{"formula": "CTi", "sg": "Fm-3m", "case": "randomly located carbon vacancy defects (V_C), concentration 24% on the carbon sublattice, 12.0 per 100 sites overall, frozen ions, orientationally averaged", "xc": "PBEsol + Kubo-Greenwood", "remark": "not checked against measurements", "residual resistivity ρ0 [μΩ·cm]": 209, "concentration-normalised residual resistivity of the defects [μΩ cm per % of sites]": 17}
{"formula": "bare Ru(0001)", "case": "reaction Hf(OtBu)4 → Hf(OtBu)3* + OtBu* (Hf(OtBu)4 = tetrakis(tert-butoxo)hafnium) at a full inhibitor layer of ethanol (bound by EtOH → C2H5O* + ½ H2; 5.7 per nm²), 1.57 nm² cell, gas at 10 Pa", "xc": "transition-state theory on r2SCAN+rVV10", "remark": "not checked against measurements; from a constrained structure, not a true saddle; the final products' energy is unknown; the inhibitors move aside, over an unknown barrier; with estimated vibrations", "log10(net TOF / s⁻¹) at 150 °C, without competing reactions": -36.7, "log10(net TOF / s⁻¹) at 250 °C, without competing reactions": -30.7, "log10(net TOF / s⁻¹) at 350 °C, without competing reactions": -26.6}
{"formula": "Si(100)-2×1 with both atoms of every dimer capped by a single H", "case": "reaction Si-H* + SiH(NMe2)3 → Si-SiH(NMe2)2* + HNMe2 (ligand exchange on a hydrogen-ended surface), surface supercell of 1.18 nm²", "xc": "r2SCAN+rVV10", "formed Si-Si bond length in the final state (FS) [Å]": 2.36}
{"formula": "P-site-doped InP (F-43m) with 3.1×10²⁰ Ge atoms per cm³ (1.56% of that sublattice)", "case": "periodic dopant array, charge state q = 0, cell fixed to the undoped r2SCAN+rVV10 lattice, no SOC", "xc": "DFT (r2SCAN)", "remark": "not checked against measurements; its carriers are neither clearly free nor bound", "dopant-induced CB edge shift (host-core reference) [eV]": 0.033, "unfolded weight at the conduction band edge Ec [%]": 99, "Ge contribution to the conduction band minimum [%]": 0.5}
{"formula": "MoOCl4/Mo3Si(110) (Si-terminated)", "xc": "detailed balance with unit sticking on RPBE//rev-vdW-DF2", "remark": "the same calculation in rev-vdW-DF2 missed its lab check on binding energies", "base-10 logarithm of the desorption rate constant in s⁻¹ at 200 °C": 1.5, "base-10 logarithm of the desorption rate constant in s⁻¹ at 300 °C": 4.4, "base-10 logarithm of the desorption rate constant in s⁻¹ at 400 °C": 6.4}
{"formula": "amorphous HfO2 bearing 6.7 OH groups per square nanometer", "case": "surface Hf atom (bonded to 6 O, and to F of the adsorbate; 3.1 Å below the adsorbate-free surface's top heavy atom) beside intact adsorbed XeF2, areal coverage of 0.84 per square nanometer", "xc": "r2SCAN+rVV10", "remark": "one small patch, and a learned potential made the glass; at best metastable, as a reacted form is lower", "distance from Hf to its nearest bonded O neighbour [Å]": 2.02, "longest Hf–O bond length [Å]": 2.31, "Hf–F(ads) bond length [Å]": 2.45}
{"formula": "gas-phase dissociative ionization e⁻ + W(vinyl)Cl5 → WCl5⁺ + C2H3 + 2 e⁻", "xc": "B2GP-PLYP-D3(BJ)//ωB97X-D3(BJ)", "remark": "not checked against measurements", "thermodynamic energy threshold E_thr at 0 K [eV]": 10.02}
{"formula": "a-In–Ga–Zn–O with cation ratio In:Ga:Zn = 2:1:2", "case": "In atom (bonded to 6 O; 3.82 Å from the defect) at interstitial H (charge -1; as H on metal; nearest metals Zn at 1.8 Å, In at 1.8 Å, Zn at 3.0 Å, Ga at 3.0 Å and In at 3.0 Å)", "xc": "HSE06 on r2SCAN geometries", "remark": "such values missed their lab check, which had only other elements; a learned potential made the glass; usually not the lowest form at this charge; includes a lasting rearrangement of the glass", "nuclear quadrupole interaction constant C_Q(¹¹⁵In) [MHz]": 196}
{"formula": "HfSi(101) surface", "sg": "Pnma", "case": "outer planes as cut: Hf/Si/Si/Si at depths of 0.0/0.1/0.4/1.2 Å, axes: 6.9 × 3.8 × 5.2 Å", "xc": "RPBE//rev-vdW-DF2", "remark": "not checked against measurements", "vacuum work function [eV]": 4.0}
{"formula": "Co(0001), with a full layer of H in fcc hollows", "case": "reaction aniline → C6H6N* + H* (by C-H scission), 0.84 nm² cell", "xc": "optB88-vdW//r2SCAN+rVV10", "remark": "r2SCAN+rVV10 missed its lab check on barriers", "activation energy Ea referenced to the adsorbed state [eV]": 2.53, "apparent barrier (transition state vs. separated reactants) [eV]": 1.75}
{"formula": "amorphous Ta2O5 with 4.7 OH per nm²", "case": "reaction O-H* + Hf(MeCp)2Me(OMe) → O-Hf(MeCp)2(OMe)* + CH4 (Hf(MeCp)2Me(OMe) = methoxo(methyl)bis(methylcyclopentadienyl)hafnium), 1.27 nm² cell", "xc": "r2SCAN+rVV10", "remark": "one patch of a glass that a learned potential made; the slab has a lower form", "dTS(H–C) of the bond formed in the reaction [Å]": 1.49, "dTS(Hf–O) of the bond formed in the reaction [Å]": 2.17, "dTS(O–H) of the bond cleaved in the reaction [Å]": 1.11, "dTS(Hf–C) of the bond cleaved in the reaction [Å]": 2.52, "lower bound for the imaginary normal-mode frequency of the first-order saddle point [1/cm]": 785, "zero-point correction to the activation energy measured from the separated reactants [eV]": 0.05}
{"formula": "single Na atom on unsupported 1H-phase WS2 monolayer with one substitutional O at an upper-face S site", "case": "in its adsorbed configuration, reached from the upper face", "xc": "r2SCAN+rVV10", "Bader charge of Na [e]": 0.92, "r_min(Na–O) [Å]": 2.20, "r_min(Na–S) [Å]": 2.90}
{"formula": "random wurtzite Ga0.833Sc0.167N alloy", "xc": "DFT (r2SCAN)", "mean Bader partial charge of Ga [e]": 1.65, "mean Bader partial charge of Sc [e]": 1.90, "mean Bader partial charge of N [e]": -1.70}
{"formula": "cyclo[CH(O)CHCHCHCH] adsorbed on Rh(111) precovered with 9.9 O per nm²", "case": "1.01 nm² cell", "xc": "r2SCAN+rVV10//rev-vdW-DF2", "remark": "the same calculation in rev-vdW-DF2 missed its lab check on clean surfaces; the layer rearranges into a higher form than its reference, and a lower one may exist; the search may have missed a lower arrangement of the layer; the slab's lower magnetic state isn't used", "formation energy referenced to gas-phase H2O, CH4 and H2 [eV]": 7.14, "ΔE_ads relative to the clean surface (positive = weaker adsorption) [eV]": 1.86}
{"formula": "a-In–Ga–Zn–O with cation ratio In:Ga:Zn = 1:2:1", "case": "Zn atom (bonded to 4 O; 3.98 Å from the defect) at an O vacancy (charge +2; the missing O was bonded to 3 Ga; nearest metals Ga at 2.5 Å, Ga at 2.6 Å, Ga at 2.8 Å, Zn at 3.5 Å and Ga at 3.6 Å)", "xc": "HSE06 on r2SCAN geometries", "remark": "such values missed their lab check; a learned potential made the glass; includes a lasting rearrangement of the glass", "⁶⁷Zn NQCC (C_Q) [MHz]": -18.2}
{"formula": "gas-phase dissociative ionization e⁻ + Ti(C5Me5)(OMe)2 → Ti(C5Me5)(OMe)⁺ + OCH3 + 2 e⁻", "xc": "ωB97M-V//ωB97X-D3(BJ)", "remark": "not checked against measurements", "thermodynamic energy threshold E_thr at 0 K [eV]": 9.93}
{"formula": "amorphous oxide of Ga and Zn in the atomic ratio 1:2", "case": "O atom (neighbours Ga at 1.81 Å (which has 4 O), Zn at 1.97 Å (4 O), Zn at 2.00 Å (4 O); 2.54 Å from the defect) at interstitial H (charge -1; as H on metal; nearest metals Ga at 1.5 Å, Zn at 2.2 Å, Zn at 2.3 Å, Zn at 2.9 Å and Zn at 3.4 Å)", "xc": "HSE06 ΔSCF on r2SCAN geometries", "remark": "not checked against measurements; a learned potential made the glass; usually not the lowest form at this charge; without the cell's charged background, about 0.2 eV higher per unit of positive charge", "ΔBE(O 1s) relative to the O mean in the defect-free film [eV]": -0.18}
{"formula": "vanadium–barium neutral-atom pair in isolation", "case": "lowest-energy electronic solution found, vs. two non-interacting atoms", "xc": "scalar-relativistic ωB97M-V", "remark": "not checked against measurements", "E_int at R = 1.3 Å [eV]": 48.39, "E_int at R = 1.4 Å [eV]": 32.02, "E_int at R = 1.5 Å [eV]": 21.18, "E_int at R = 1.6 Å [eV]": 13.93, "E_int at R = 1.8 Å [eV]": 5.885, "E_int at R = 2 Å [eV]": 2.257}
{"formula": "AlMe2Cl adsorbed on Ge(100)-(2×1), with one OH and one H on each dimer, and every OH on the same side of the row", "case": "adsorbed without dissociation, 0.78/nm²", "xc": "ωB97M-V//r2SCAN+rVV10", "remark": "not checked against measurements; counts from the monomer, though the vapour can be largely dimers", "E_ads (negative for stable adsorption) [eV]": -1.95}
{"formula": "SiH3OC(CH3)(CHC(CH3)(O))* → SiH2OC(CH3)(CHC(CH3)(O))* + H* on Co/Si-terminated CoSi2(110)", "xc": "r2SCAN+rVV10//rev-vdW-DF2", "remark": "the same calculation in rev-vdW-DF2 missed its lab check; a lower, chelated state may have been missed; it probably has a faster way to split", "Ea from the adsorbed reactant [eV]": 0.19}
{"formula": "one-layer-thick 2D MoS2", "case": "one impact of a neutral 15 eV Ar atom, θ = 0° from the surface normal, impact parameters b1 = 1.44 Å and b2 = 1.89 Å (both top-layer S), T_slab = 0 K, depth = 0 at the topmost host atom, negative above", "xc": "r2SCAN molecular dynamics", "remark": "one trajectory, not a mean", "projectile KE after 1.3 fs [eV]": 15.02, "projectile KE after 8.9 fs [eV]": 14.92, "projectile KE after 16.6 fs [eV]": 14.10, "projectile KE after 24.8 fs [eV]": 10.86, "projectile KE after 32.7 fs [eV]": 5.85, "projectile KE after 38 fs [eV]": 3.21}
{"formula": "a Zn vacancy with added H near the interface of amorphous HfO2 on amorphous InGaZn4O7", "case": "2.2 Å into the amorphous InGaZn4O7 from interface 1", "xc": "TASK", "remark": "one site in one model; shallow levels aren't counted; the passivant doesn't stay bonded at the defect; the defect moves or rebonds away from this site; includes a wider rearrangement of the stack; its depth differs with its charge", "stable charge state q at EF = EV (amorphous InGaZn4O7) [e]": 2, "charge state of lowest formation energy at the conduction band minimum of amorphous InGaZn4O7 [e]": -1}
{"formula": "substitutional N on the O site in amorphous In-Ga-O (In:Ga = 2:1)", "case": "mean over 3 sites with 4 In around the defect's anion, Fermi level at the conduction band minimum, against ½N2 and ½O2", "xc": "hybrid DFT (HSE06)", "remark": "a learned potential made the glass; not checked against measurements, and a related check on crystals missed", "energy of formation for charge state -1 [eV]": 3.91}
{"formula": "amorphous In-Ga-Zn oxide (In:Ga:Zn = 2:2:1)", "case": "O atom (bonded to 1 In and 2 Ga at 1.86 to 2.18 Å), defect-free, quenched sample 6", "xc": "HSE06 on r2SCAN geometries", "remark": "such values missed their lab check; a learned potential made the glass; the sign means little, as η is near 1", "¹⁷O C_Q [MHz]": 3.83}
{"formula": "gas-phase dissociative electron attachment e⁻ + ZnCl2(OMe2) → ZnCl(OMe2)⁻ (as loosely held pieces) + Cl", "xc": "B2GP-PLYP-D3(BJ)//ωB97X-D3(BJ)", "remark": "not checked against measurements", "thermodynamic energy threshold E_thr at 0 K [eV]": 2.74}
{"formula": "SiO2 on 4H-SiC(1-100)", "case": "mean line of the regular O atoms inside the amorphous SiO2 in a stack", "xc": "HSE06 ΔSCF", "remark": "one small model of the interface", "binding-energy separation between the O 1s core level and the 4H-SiC VBM (calibrated with one measured line) [eV]": 530.67}
{"formula": "transition state for the gas-phase protolysis reaction ZrCl4 + H2O2 → Zr(OOH)Cl3 + HCl", "case": "on the singlet surface", "xc": "ωB97X-D3(BJ)", "imaginary frequency magnitude [1/cm]": 455, "total Hirshfeld charge of the reactant 1 fragment [e]": -0.07}
{"formula": "SiFI3* → SiFI2* + I* on the Si-terminated C54-TiSi2(111) surface", "xc": "RPBE//rev-vdW-DF2", "ETS − E(gas-phase reactant) [eV]": 0.60}
{"formula": "amorphous SiO2 with 4.1 OH per nm²", "case": "reaction O-H* + MoO2Cl2 → O-MoO2Cl* + HCl at a full inhibitor layer of 1,2,4-triazole (bound by triazole + OH* → C2H2N3* + H2O; 3.4 per nm²), less one molecule per cell,, 1.45 nm² cell, gas at 10 Pa", "xc": "transition-state theory on rev-vdW-DF2//r2SCAN+rVV10", "remark": "not checked against measurements; one patch of a glass that a learned potential made; the slab has a lower form; with estimated vibrations", "Arrhenius activation energy at 400 °C, relative to the adsorbed state [eV]": 0.90, "common logarithm of the forward reaction rate coefficient (per second, from the adsorbed state) at 400 °C": 6.5, "log10 of the reaction probability per surface collision at 400 °C": -4.3}
{"formula": "Si-N cleavage reaction in silicon nitride wet etching by aqueous OH⁻ (model cluster Si(NH2)2(OH)-NHSiH3)", "case": "3 additional explicit H₂O, etchant at 1 mol L⁻¹, associative reaction path", "xc": "PBE0-D3(BJ)/SMD//B3LYP-D4", "remark": "this method missed its lab check; the change with temperature is unreliable; ωB97M-V's Si-N barriers are far below those from measured etch rates", "log10 k (Eyring, per bond, k in s⁻¹, 80 °C, 1 M etchant)": 2.7}
{"formula": "fluorinated rutile SnO2(110) surface with F coverage of 9.3 nm⁻²", "case": "top Sn atom (originally bonded to 5 O and 1 F) carrying 1 H (the surface has 1 F fewer), cell area 1.29 nm²", "xc": "r2SCAN+rVV10", "remark": "a state may be metastable; sensitive to the slab's thickness", "Bader charge q of the tin atom [e]": 2.32, "outward movement of the Sn atom [Å]": 0.08, "shortest bond distance from the Sn atom to the surface [Å]": 2.12, "number of remaining Sn–surface bonds": 5}
{"formula": "an isolated pair of neutral Cd and Hf atoms", "case": "lowest electronic state found", "xc": "scalar-relativistic r2SCAN", "highest occupied molecular orbital (HOMO) energy at r = 0.9 Å [eV]": -4.15, "highest occupied molecular orbital (HOMO) energy at r = 1 Å [eV]": -4.05, "highest occupied molecular orbital (HOMO) energy at r = 1.1 Å [eV]": -3.96, "highest occupied molecular orbital (HOMO) energy at r = 1.2 Å [eV]": -3.85, "highest occupied molecular orbital (HOMO) energy at r = 1.3 Å [eV]": -4.67, "highest occupied molecular orbital (HOMO) energy at r = 1.4 Å [eV]": -4.63}